First-principles data

GGA-PBEsol run on PdPtSeTe [Pmm2] finished: ⟨vF⟩ = 3.949 10⁵ m/s